DFT results

r²SCAN predicts that Gd6MoO12 (space group R-3) has a rigidity modulus of 66.7 GPa, a Young's modulus of elasticity of 174 GPa, a Poisson's ratio σ of 0.31, a density ρ of 7.65 g/cc, a B of 149 GPa and an AU of 0.11. r²SCAN predicts that Sc₂CuAl₈ (space group P4/mmm) has a rigidity modulus of 60.7 GPa, a Young's modulus of elasticity of 150 GPa, a Poisson's ratio σ of 0.24, a density ρ of 3.33 g/cc, a B of 94.6 GPa and an AU of 0.20. r²SCAN predicts that CaAl₂Ge₂ (space group P3̄m1) has a rigidity modulus of 48.1 GPa, a Young's modulus of elasticity of 115 GPa, a Poisson's ratio σ of 0.20, a density ρ of 3.69 g/cc, a B of 63.4 GPa and an AU of 0.24. r2SCAN+U predicts that CoMnCrO₄ (space group Imma) has a rigidity modulus of 65.9 GPa, a Young's modulus of elasticity of 177 GPa, a Poisson's ratio σ of 0.34, a density ρ of 5.29 g/cc, a B of 190 GPa and an AU of 0.58. r²SCAN gives NbV2Au2 (space group I4/mmm) a rigidity modulus of 58.8 GPa, a Young's modulus of elasticity of 156 GPa, a Poisson's ratio σ of 0.32, a density ρ of 12 g/cc, a B of 146 GPa and an AU of 0.84. r²SCAN predicts that Ti₄SnGeN₂ (space group P6̄m2) has a rigidity modulus of 81.5 GPa, a Young's modulus of elasticity of 210 GPa, a Poisson's ratio σ of 0.29, a density ρ of 6.30 g/cc, a B of 163 GPa and an AU of 0.37. r²SCAN predicts that CaCu(SeO₃)₂ (calcium copper selenite) (space group C2/c) has a rigidity modulus of 27.0 GPa, a Young's modulus of elasticity of 70.1 GPa, a Poisson's ratio σ of 0.30, a density ρ of 4.19 g/cc, a B of 53.1 GPa and an AU of 1.6. r²SCAN predicts that Rb₄CdV₅O₁₅Cl (space group P4) has a rigidity modulus of 19.8 GPa, a Young's modulus of elasticity of 50.7 GPa, a Poisson's ratio σ of 0.28, a density ρ of 3.51 g/cc, a B of 29.1 GPa and an AU of 1.8.